Calculated properties

TiNbCN in No. 160 (keeping the CrNbCN lattice) was studied in PBE, where its density of states within about 0.2 eV of the Fermi level equals 0.354 states/eV per atom.
Within PBEsol, a sheet of Ga6TeSe2S3 (+1.6% uniaxial strain along a shortest lattice vector) is found to have a hole mass (harmonic mean over directions) of 0.259 m_e, an energy relative to the unstrained cell of 1.478 meV/atom and a uniaxial stress, positive in tension of 1.066 N/m.
Within r2SCAN, MgZnSiO4 in C2/m is found to have a volume of 10.5 Å³/atom.
Within PBEsol, the yttrium scandium gallium nitride Y2Sc2GaN5 in No. 160 is found to have a hole mass (harmonic mean over directions) of 0.571 m_e.
Within PBEsol, ordered Sn0.5Si1.5GeC in No. 8 (+2% strain applied along the [001] axis) is found to have a density of states within about 0.2 eV of the Fermi level of 0.122 states/eV per atom, an energy relative to the unstrained cell of 3.363 meV/atom and a uniaxial stress, positive in tension of 3.296 GPa.
Within PBE, CsAg3O2 in P-3m1 (-0.8% biaxial strain in the (0001) plane) is found to have a volume of 27.5 Å³/atom.
LaVSn2O7 in Cmme was studied in PBE+U, where its volume equals 13.4 Å³/atom.
PbSiGe2 in No. 1 (P1 atomic arrangement with 58% mixed pairs) was studied in revTPSS, where its density of states within about 0.4 eV of the Fermi level equals 0.127 states/eV per atom.
WTiRu2O8 in P2/m was studied in PBE, where its volume equals 10.9 Å³/atom.
Within PBE, ordered Si2.5Ge0.5C2 in No. 8 (+2.25% shear, axes [100] and [010]) is found to have a density of states within about 0.2 eV of the Fermi level of 0.115 states/eV per atom, an energy relative to the unstrained cell of 1.559 meV/atom and a shear stress of 1.810 GPa.
the molybdenum rhenium sulfide MoReS4 in No. 187 was studied in r2SCAN (remark: doubtful: the average over energy may be far from the value at the Fermi level itself, and can even change the other way), where its density of states within about 0.2 eV of the Fermi level equals 0.589 states/eV per atom.
Within SevenNet-l3i5 (machine-learned potential), the Ag-Ni-Cu compound AgNiCu2 in No. 99 is found to have an elastic constant C44 of 54.72 GPa, a Poisson's ratio (Hill average) of 0.366, a longitudinal speed of sound in a polycrystal of 4.526 km/s, a transverse speed of sound in a polycrystal of 2.081 km/s and an elastic Debye temperature of 294.5 K.